First-principles data

With DFT-LDA, we obtain for trigonal Ru₉Ir₇ in P3m1, trigonal (remark: doubtful: it includes the strain energy of another functional's geometry) an energy of formation of 0.00 eV/atom.

With r²SCAN, we obtain for an indium substitutional on mercury (InHg) in monoclinic Cd₃HgS₃Se in Cm, monoclinic (1 in 4) a lattice constant a of 15.60 Å, a lattice constant b of 4.235 Å, a lattice constant c of 7.296 Å, a mean distance from the doped site to its 4 nearest neighbours of 2.553 Å and a change in volume per atom of 0.995 %.

Calculations on Rh2ZnGe in Fm-3m with r²SCAN yield a lattice constant a of 5.996 Å, a density of 10.60 g/cm³, a mean distance to the nearest neighbour of 2.596 Å and a shortest distance between two atoms of 2.596 Å.

Calculations on tetragonal Y₂CoAl in P4/mmm, tetragonal with r²SCAN yield a net moment of 0.21 μB/atom.

Calculations on rocksalt stannous selenide with revTPSS yield a calculated gap between filled and empty levels of 0.144 eV.

Calculations on a neutral native silicon interstitial (Siᵢ) in monoclinic Ba₃Cu₂Si₄ in C2/m, monoclinic (27-atom cell) with r2SCAN+rVV10 yield a density of states within about 0.4 eV of the Fermi level of 0.404 states/eV per atom.

Calculations on a (010) thin film of Ta₃Al (about 10 Å thick (on the ordered crystal's own axes), with Si for the outermost Al) with HSE12 yield a calculated band gap of 0.00 eV.

Calculations on Be substituting for Cd in chalcopyrite CdGeAs2 in I-42d (1 in 8) with r²SCAN yield a substitution energy of 0.27 eV.

With vdW-DF3-opt1, we obtain for tetragonal Nb₅VW₄ in P4/mmm, tetragonal a density of states within about 0.2 eV of the Fermi level of 0.857 states/eV per atom.

Calculations on monoclinic PbSiCSn in C2, monoclinic with GGA-PBEsol (remark: doubtful: it relaxed to a cell whose proportions differ from the given one's by over 8%) yield a density of states within about 0.4 eV of the Fermi level of 0.221 states/eV per atom.

Calculations on trigonal LiBaAlF₆ in P312, trigonal with GGA-PBEsol yield a static permittivity of 8.0.

Calculations on Ni substituting for Au (site 1 of 2) in Au4InSb in P2/c (1 in 16) with GGA-PBEsol yield a density of states within about 0.4 eV of the Fermi level of 0.369 states/eV per atom.

With r²SCAN, we obtain for the (100) surface of Be2SnGeP4 in I-4 (7.9 Å film) a mean distance to the nearest neighbour of 2.211 Å, a distance between the film's outermost nuclei of 7.131 Å and a shortest distance between two atoms of 2.089 Å.

Calculations on rhombohedral Co₄PtNi₃ in R3m, rhombohedral with r²SCAN yield an energy of formation of 0.03 eV/atom.

With GGA-PBEsol, we obtain for Pd4Pt2CoAl2 in Cm a net moment of 0.24 μB/atom.

With vdW-DF-C09, we obtain for triclinic La₅B₂N₄O₂ in P-1, triclinic a density of states within about 0.4 eV of the Fermi level of 0.248 states/eV per atom.

Calculations on a (110)-oriented tetragonal TaPt surface in P4/mmm, tetragonal (9.9 Å film) with GGA-PBEsol yield a calculated band gap of 0.00 eV. Experiment gives bulk TaPt (phase not stated) a band gap of 0 eV (a metal, no gap).

With GGA-PBEsol, we obtain for tetragonal Cu₂InMnSe₄ in I-42m, tetragonal a lattice constant a of 5.659 Å and a lattice constant c of 11.23 Å.

Calculations on a (100)-oriented orthorhombic ordered AlP₀.₅As₀.₅ surface in Pmn2₁, orthorhombic (9.8 Å film) with GGA-PBEsol yield a calculated smallest direct gap of 1.722 eV.

With r²SCAN, we obtain for monoclinic AlB₃N₃As in Pm, monoclinic a lattice constant a of 5.016 Å, a lattice constant b of 2.691 Å and a lattice constant c of 6.100 Å.

Calculations on a sodium substitutional on calcium (NaCa) (site 1 of 2) in monoclinic Ca₂Al₃Si₄ in P2₁, monoclinic (1 in 8) with DFT-LDA (remark: doubtful: it includes the strain energy of another functional's geometry) yield a substitution energy of 1.25 eV.

Calculations on a chromium substitutional on cobalt (CrCo) in cubic CoPt₃ in Pm-3m, cubic (1 in 8) with GGA-PBEsol yield a substitution energy of -0.50 eV.

With optPBE-vdW, we obtain for rhombohedral Au₈Al₃ in R-3c, rhombohedral (remark: doubtful: it includes the strain energy of another functional's geometry) an energy of formation of -0.27 eV/atom.

With r²SCAN, we obtain for a (101) film of WSi (about 11 Å thick, with Al for the outermost Si) a density of states within about 0.2 eV of the Fermi level of 0.446 states/eV per atom.

With HSE, we obtain for a germanium substitutional on silicon (GeSi) (site 2 of 3) in cubic Fe₁₁Si₅ in Pm-3m, cubic (1 in 10) (remark: doubtful: the average over energy may be far from the value at the Fermi level itself, and can even change the other way) a spin polarisation near the Fermi level of -39.83 %.

Calculations on a hafnium substitutional on niobium (HfNb) in trigonal niobium(II) sulfide (NbS) in P3m1, trigonal (1 in 18) with HSE yield a substitution energy of -1.03 eV.

With PET-MAD-S 1.6+D3(BJ) (machine-learned potential), we obtain for ScBi2SbSe6 in Cm (remark: without LO-TO splitting) a top optical phonon of 243 cm-1.

Calculations on a neutral scandium vacancy (VSc) in tetragonal Y₂ScCu₃ in P4/mmm, tetragonal (24-atom cell) with GGA-PBEsol yield a density of states within about 0.4 eV of the Fermi level of 0.765 states/eV per atom.

With HSE, we obtain for a (100)-oriented monoclinic Sc₅CO₅ surface in C2/m, monoclinic (4.7 Å film) (remark: doubtful: it includes the strain energy of another functional's geometry) a surface energy of 2.68 J/m2.

With r²SCAN, we obtain for BaPt3As in C2/c a density of states within about 0.4 eV of the Fermi level of 0.441 states/eV per atom.

Calculations on monoclinic Ba₂CuTeO₆ in C2/m, monoclinic with r²SCAN yield a largest spin moment on one atom of 0.670 μB.

With DFT-LDA, we obtain for a tantalum substitutional on tungsten (TaW) (10-fold site) in monoclinic WAl₄ in Cm, monoclinic (1 in 6) (remark: doubtful: it includes the strain energy of another functional's geometry) a substitution energy of 0.22 eV.